DFT results

formula, case, functional, remark, result
gas-phase ion-pair formation e⁻ + LaCl2(SMe) → LaCl2⁺ + SMe⁻ + e⁻, -, B2GP-PLYP-D3(BJ)//ωB97X-D3(BJ), not checked against measurements, thermochemical reaction threshold ΔE(0 K) 7.96 eV
clean Rh(111) surface, "S atom (in F3S; bonded to 3 F, and to Rh of the surface) of reacted SF6 (split into F3S (on Rh) and 3 × F (on Rh)), coverage 1.01 per nm²", r2SCAN+rVV10, other products may be lower, min. S-F bond distance 1.57 Å; longest S-F bond distance 1.59 Å; d(S–Rh_surf) 2.55 Å; height h above the top non-H atom of the adsorbate-free slab 2.5 Å
an isolated pair of neutral Cs and Hf atoms, "lowest electronic state found, spin-unrestricted", scalar-relativistic MP2, unlike r2SCAN's, net number of unpaired electrons at 1.3 Å 1; net number of unpaired electrons at 1.4 Å 3
amorphous Al2O3 with 7.2 OH/nm², "reaction O-H* + MoO2Cl2 → O-MoO2Cl* + HCl at a full inhibitor layer of hexafluoroacetylacetone (enol) (bound by Hhfac + OH* → C5HO2F6* + H2O; 2.7 per nm²), 1.11 nm² cell", r2SCAN+rVV10, not checked against measurements; one patch of a glass that a learned potential made; the slab has a lower form, ΔE‡ relative to the separated reactants 0.68 eV; activation barrier from the adsorbed state 1.17 eV; ΔEr for forming the adsorbed products from the non-interacting reactants 0.16 eV; reaction energy between isolated reactants and isolated products 0.29 eV
elemental silicon-I, "interstitial zirconium (Zr_i), charge 0, spin 1, about C3v symmetry, nucleus: Si with 4 Si at 2.31 to 2.47 Å and 1 Zr at 2.53 Å, 2.53 Å from the atom with the most spin, mean of 3 alike", HSE06, the ground state is unsure; not fully relaxed; the isotropic part lacks core polarization, ²⁹Si principal hyperfine coupling constant (smallest in magnitude) -4.35 MHz; median-magnitude eigenvalue of A(²⁹Si) -5.49 MHz; ²⁹Si HF tensor principal value Aii (largest in magnitude) -8.21 MHz
the gas-phase ion-pair formation e⁻ + SiH2(OtBu) → SiH(OtBu)⁺ + H⁻ + e⁻, -, r2SCAN-D4//ωB97X-D3(BJ), not checked against measurements, thermochemical reaction threshold ΔE(0 K) 9.63 eV
oxygen-deficient Mg-doped rutile TiO2 (1 Ti-site Mg and 1 O vacancy in 8 f.u.), "lowest arrangement found, (110) film clamped to the lattice of SnO2, space group P1, the ideal rutile cell's axes a ≤ b", PBEsol on r2SCAN+rVV10 geometries, this method missed its lab check; for one orientation of the dopants, a-axis high-frequency permittivity ε∞ 5.65; relative permittivity at optical frequencies for E ∥ b 5.65; ε∞ along c 5.92
diffusion of the Al vacancy along the Σ3 (112)[1-10] symmetric tilt grain boundary in CsCl-type IrAl, -, r2SCAN, not checked against measurements, "defect segregation energy, E_seg, from the IrAl bulk to the boundary (negative for attraction) 0.37 eV"